Simulation summary

- rhombohedral NaAsF6 [R-3, rhombohedral], gap: own, wavelength: 589, thickness: 500: r2SCAN meta-GGA double refraction for 589 nm light 0.000, Abbe number (νd) 77.6
- CaPr2Cu4P4 [P-3m1, trigonal]: PBEsol, Reuss's bound at 300 K PBEsol Reuss bulk modulus KR at 300 K 92.1 GPa
- C15 CaAl2 [Fd-3m, cubic]: r2SCAN, from the optical spectrum ωp,intra 6.01 eV
- Mg2NiPdSb2 [P-4m2]: PBEsol, harmonic lowest zone-centre optic phonon wavenumber calculated with PBEsol (negative when imaginary) 108 cm-1, PBEsol wavenumber of the highest mode at q = 0 with no LO-TO correction 263 cm-1, min ωph(q) over cell-doubling q (PBEsol, < 0 if imaginary) 64 cm-1, largest imaginary phonon frequency from PBEsol (shown as negative, 0 if none) 0 cm-1, maximum phonon frequency (PBEsol) 269 cm-1, ⟨ωph⟩ from PBEsol 166 cm-1